We ran HISS on a Si dangling bond (backed by three Si, a centre of the Pb family) near the interface of SiO2-covered Si(110) capped with HfO2 (0.6 Å into the Si from interface 4, the lower (110) face of Si against SiO2, total charge 0, reaction: Si• + H2 → Si-H + H) (remark: one path at one site in one model; the same calculation in HSE06 missed its lab check) and found that its reaction energy from separated reactants to separated products is 1.04 eV.